DFT results

monoclinic Sc6As2Te3Se (#12), Se_As^0, 36-atom supercell by hybrid DFT (HSE06) → D(E) averaged from about 0.4 eV below to about 0.4 eV above EF 0.398 states/eV per atom
TaRh3, (111)-oriented film, thickness ≈ 11 Å by WC → workfunction 4.87 eV
orthorhombic Cs3NaTe4 (010) (#71), film 16.1 angstroms in thickness by DFT-PBEsol → γ_surf 0.30 J m⁻²
hexagonal Hf3Ti3Ge2Si (10-10) (#189), film 6.0 angstroms in thickness by vdW-DF3-opt2 → workfunction 4.10 eV
orthorhombic MgVO3 (#63) by PET-OMat-S+D3(BJ) (machine-learned potential) (remark: without LO-TO splitting) → ω_max(Γ) 966 cm⁻¹
hexagonal RbY2TlS4 (11-20) (#187), film 8.0 angstroms in thickness by HISS → calculated E_gap 3.47 eV
tetragonal Hf2IrNi3Si4 (#115), Zr_Hf, 1/8 substitution by DFT-PBEsol → D(E) averaged from about 0.4 eV below to about 0.4 eV above EF 0.355 states/eV per atom
monoclinic YTiSi2O7 (#5), V_O^0 (site 2 of 4), 33-atom supercell by r²SCAN0 (remark: doubtful) → calculated largest eigenvalue gap in the neighborhood of the Fermi level 4.238 eV
Y3Rh2In (P4/mmm), (110) surface, 7.2 Å film by DFT (r2SCAN) → workfunction 3.51 eV
rhombohedral Sc8C3Se4O (#166), S_Se (site 1 of 2), 1/8 substitution by r²SCAN+SOC → D(E) averaged from about 0.4 eV below to about 0.4 eV above EF 0.279 states/eV per atom
rhombohedral InGa3S4 (#160), V_In^0, 32-atom supercell by DFT (r2SCAN) → maximum local spin moment 0.276 μ_B
trigonal Ti4Nb3Pt2 (#164), V_Ti^0 (next to 4 Nb, 4 Pt and 6 Ti), 36-atom supercell by DFT-PBEsol → D(E) averaged from about 0.4 eV below to about 0.4 eV above EF 0.865 states/eV per atom
rhombohedral AcIrH6 (#166), Lu_Ac, 1/4 substitution by PBEsol0 → calculated largest eigenvalue gap in the neighborhood of the Fermi level 4.452 eV, calculated energy separation between the highest filled and lowest empty states 4.452 eV
Cu3NbS3Se (R3m), Mg substituting for Cu, 1 in 12 by DFT (r2SCAN) → lattice constant a 7.989 Å, unit cell dimension c 9.484 Å, mean dopant–neighbour distance over the 6 closest atoms 2.661 Å, relative change in volume per atom 2.442 %
CaNi4Sb2 (I4/mcm), (100) surface, 7.6 Å film by DFT (LDA) → D(E) averaged from about 0.2 eV below to about 0.2 eV above EF 0.817 states/eV per atom
orthorhombic BeZn7Te8 (#38), In_Zn (site 1 of 4), 1/14 substitution by PET-MAD-S 1.6 (machine-learned potential) → substitution energy 0.57 eV
Ti2NbSn (P42/mmc), Zr substituting for Nb, 1 in 8 by PET-MAD-S 1.6 (machine-learned potential) → substitution energy -0.13 eV
tetragonal Ba3O2 (110) (#109), film 8.2 angstroms in thickness by MACE-MPA-0 (machine-learned potential) → γ_surf 0.04 J m⁻²
triclinic V2WSiGe5 (#1) by hybrid DFT (HSE06) → D(E) averaged from about 0.4 eV below to about 0.4 eV above EF 0.292 states/eV per atom, energy relative to the composition-weighted average of V2WSi6 and V2WGe6 in their C222 forms 15.58 meV/atom
MoSi2-type Ti2Pd (I4/mmm), (101) surface, 8.8 Å film by DFT (r2SCAN) → D(E) averaged from about 0.2 eV below to about 0.2 eV above EF 1.008 states/eV per atom
tetragonal YCo2SiP (#107), C_P, 1/5 substitution by hybrid DFT (HSE06) (remark: doubtful: the cells may be in different spin or electronic states, so their differences needn't come from the stated change) → D(E) averaged from about 0.4 eV below to about 0.4 eV above EF 0.227 states/eV per atom, electron spin polarization in an energy window around EF 7.03 %, net spin magnetisation per cell 12.73 μ_B, maximum local spin moment 1.468 μ_B
orthorhombic AgAlO2, Co_Al, 1/8 substitution by DFT-PBEsol → net spin magnetisation per cell 4.074 μ_B, maximum local spin moment 2.715 μ_B
hexagonal LaZnSi (#194), In_Si, 1/12 substitution by DFT-PBEsol → D(E) averaged from about 0.4 eV below to about 0.4 eV above EF 0.668 states/eV per atom
monoclinic Ag2ZnSiO4 (#7), Rh_Zn, 1/4 substitution by r²SCAN+D3(BJ)-ATM → net spin magnetisation per cell 3 μ_B, maximum local spin moment 2.032 μ_B